rhombohedral Fe$_{3}$O$_{8}$RhZn$_{2}$ (#166), (01$\bar{1}$2) facet, terminated by a half layer of Zn over 2 O, from the bulk band edges; r2SCAN+U; VBM depth below vacuum: 5.30 eV
arsenopyrite-type rhodium diphosphide, (100) facet, terminated by P over Rh, from the bulk band edges; hybrid DFT (HSE06); VBM depth below vacuum: 5.46 eV
TlF (Pbcm), (100) surface, ending in Tl over F, from the bulk band edges; hybrid DFT (HSE06); VBM depth below vacuum: 6.02 eV
orthorhombic BaCoO$_{5}$Sm$_{2}$ (#71), (100) facet, terminated by BaCoO5Sm2 over BaCoO5Sm2, from the bulk band edges; r2SCAN+U (remark: 4f levels left out); VBM depth below vacuum: 3.52 eV
orthorhombic BaTiO$_{3}$ (barium titanate) (#20), (001) facet, terminated by BaO$_{2}$ (out of BaO$_{3}$) over Ti, from the bulk band edges; hybrid DFT (HSE06); VBM depth below vacuum: 5.45 eV
monoclinic Ba$_{2}$Sb$_{2}$Sr (#14), (100) facet, terminated by Ba over Sb, from the bulk band edges; r2SCAN+rVV10; VBM depth below vacuum: 3.54 eV
orthorhombic CrS$_{3}$Th (#62), (100) facet, terminated by 2 S over Th and S, from the bulk band edges; hybrid DFT (HSE06); VBM depth below vacuum: 5.12 eV
Er2Si2O7 (C2/m), (110) surface, ending in 2 O over Er, from the bulk band edges; DFT (r2SCAN) (remark: 4f levels left out); VBM depth below vacuum: 7.30 eV
orthorhombic Cd$_{4}$SeTe$_{3}$ (#25), (010) facet, terminated by CdTe over CdTe and CdTe, from the bulk band edges; r2SCAN+rVV10; VBM depth below vacuum: 5.51 eV
orthorhombic GaP$_{3}$Sr$_{3}$ (#64), (201) facet, terminated by Sr over P, P, Sr and Ga, from the bulk band edges; hybrid DFT (HSE06); VBM depth below vacuum: 4.15 eV
monoclinic bismuth titanate, (010) facet, terminated by O over 3 O, from the bulk band edges; DFT (r2SCAN); VBM depth below vacuum: 6.59 eV
orthorhombic Mg$_{3}$O$_{7}$Sn$_{2}$ (#36), (110) facet, terminated by O over Sn, O and MgO, from the bulk band edges; hybrid DFT (HSE06); VBM depth below vacuum: 7.97 eV
triclinic Ag$_{2}$S$_{2}$O$_{7}$ (silver pyrosulfate) (#2), (001) facet, terminated by a half layer of O over a half layer of O and S, from the bulk band edges; hybrid DFT (HSE06); VBM depth below vacuum: 8.84 eV
tetragonal CaMg$_{3}$N$_{4}$Si (#88), (001) facet, terminated by Ca over N, from the bulk band edges; DFT (r2SCAN); VBM depth below vacuum: 3.37 eV
tetragonal Ag$_{2}$AlGaSe$_{4}$ (#82), (102) facet, terminated by Se over Ag$_{2}$GaAlSe$_{2}$, from the bulk band edges; r2SCAN+rVV10; VBM depth below vacuum: 5.85 eV
rhombohedral AlGaO$_{3}$ (#155), (0001) facet, terminated by Ga over 3 O, from the bulk band edges; hybrid DFT (HSE06); VBM depth below vacuum: 7.65 eV
ZnO (P63mc), (10-10) surface, ending in half a plane of ZnO over ZnO, from the bulk band edges; hybrid DFT (HSE06); VBM depth below vacuum: 6.73 eV [lab value: ZnO (zincite, P63mc): ionisation energy 7.8 eV (film, nanostructure, nanocrystalline coating, surface not cleaned in vacuum, XPS valence band edge)]
orthorhombic GaVO$_{4}$ (gallium vanadate) (#63), (011) facet, terminated by 3 O over O, from the bulk band edges; hybrid DFT (HSE06); VBM depth below vacuum: 9.47 eV
orthorhombic AlCuHg$_{2}$Te$_{4}$ (#31), (100) facet, terminated by Hg$_{2}$Te$_{2}$ over CuAlTe$_{2}$, from the bulk band edges; hybrid DFT (HSE06); VBM depth below vacuum: 5.16 eV
β-silver metavanadate (#8), (100) facet, terminated by a half layer of Ag over O and O, from the bulk band edges; DFT (r2SCAN); VBM depth below vacuum: 6.57 eV
orthorhombic Zn$_{2}$SnO$_{4}$ (zinc orthostannate) (#65), (310) facet, terminated by a half layer of O over Zn, a half layer of O and Sn, from the bulk band edges; DFT (r2SCAN); VBM depth below vacuum: 7.84 eV [lab value: Zn2SnO4 (Fd-3m): ionisation energy 7.94 eV]
SrMgB2O5 (P21/c), (10-1) surface, ending in half a plane of Sr over Mg, O, O, O, B4O4, O, O, O, Mg and 2 Sr, from the bulk band edges; hybrid DFT (HSE06); VBM depth below vacuum: 5.83 eV
cubic HgMg$_{3}$Te$_{4}$ (#215), (210) facet, terminated by a half layer of Mg over a half layer of Te, Mg (out of MgHg) and 2 Te, from the bulk band edges; r2SCAN+rVV10; VBM depth below vacuum: 6.19 eV
orthorhombic MgV$_{2}$O$_{6}$ (magnesium metavanadate) (#38), (100) facet, terminated by a half layer of VO over 2 O, from the bulk band edges; hybrid DFT (HSE06); VBM depth below vacuum: 9.15 eV
SrLaMnTaO6 (Pc), (010) surface, ending in O over O and SrO, from the bulk band edges; hybrid DFT (HSE06); VBM depth below vacuum: 5.62 eV
monoclinic Ag$_{2}$In$_{2}$STe$_{3}$ (#5), (110) facet, terminated by Te over In, from the bulk band edges; r2SCAN+rVV10; VBM depth below vacuum: 5.28 eV
cubic YPtSb (yttrium platinum antimonide) (#216), (110) facet, terminated by YPtSb over YPtSb, from the bulk band edges; hybrid DFT (HSE06); VBM depth below vacuum: 3.74 eV
HgCd3Te4 (I-42m), (110) surface, ending in Cd2Te2 over HgCdTe2, from the bulk band edges; r2SCAN+rVV10; VBM depth below vacuum: 5.36 eV
MgFe2O4 (Imma), (011) surface, ending in half a plane of Mg over Fe, from the bulk band edges; r2SCAN+U; VBM depth below vacuum: 4.25 eV
monoclinic Ag$_{2}$S$_{3}$Si (#14), (001) facet, terminated by a half layer of Ag over 2 S, Ag, S, 2 Si, S, Ag, 2 S, 2 Ag and 2 S, from the bulk band edges; DFT (r2SCAN); VBM depth below vacuum: 5.65 eV
orthorhombic Fe$_{2}$O$_{5}$Sr$_{3}$ (#65), (110) facet, terminated by a half layer of Sr over O, Sr and O, from the bulk band edges; r2SCAN+U; VBM depth below vacuum: 2.53 eV
Cs3Co(NO2)6 (Fm-3), (100) surface, ending in half a plane of Cs over 2 O, from the bulk band edges; hybrid DFT (HSE06); VBM depth below vacuum: 6.55 eV